First-principles data

Formula & Space group & Theory & Shear modulus [GPa] & Young's modulus [GPa] \\
\hline
N2 O4 Sc5 & No. 164 & DFT-r2SCAN & 94 & 239 \\
In1 Mn2 N1 & No. 166 & DFT-r2SCAN & 44 & 113 \\
Ir1 O47 Zr24 & No. 1 & DFT-r2SCAN & 89 & 230 \\
In$_{31}$CmO$_{48}$ & No. 148 & DFT-r2SCAN & 63 & 168 \\
Bi2 Cu3 O3 Se3 Y1 & No. 59 & DFT-r2SCAN & 37 & 98 \\
Ag3ScSb2S6 & R3 & r2SCAN+rVV10 & 11 & 29 \\
Fe3Al3Si2 & P-1 & DFT-r2SCAN & 105 & 255 \\
B1 Br9 Cl6 F4 Ga1 Rb15 & No. 160 & r2SCAN+rVV10 & 7 & 19 \\
Cd4 N4 Ti5 & No. 164 & DFT-r2SCAN & 80 & 199 \\
Co2 Fe1 Pd3 & No. 65 & DFT-r2SCAN & 75 & 197 \\
Cu1 Rb2 S4 V1 & No. 70 & r2SCAN+rVV10 & 7 & 20 \\
Ba1 Fe1 O2 & No. 131 & r2SCAN+U & 48 & 125 \\
AcSi3 & R-3m & DFT-r2SCAN & 35 & 91 \\
Ag2 Sb1 Zr5 & No. 140 & r2SCAN+rVV10 & 31 & 84 \\
Rb5Ga12Ge14As8 & F-43m & r2SCAN+rVV10 & 40 & 97 \\
nickelous nitrate (Ni(NO$_{3}$)$_{2}$) & No. 148 & r2SCAN+U+rVV10 & 20 & 51 \\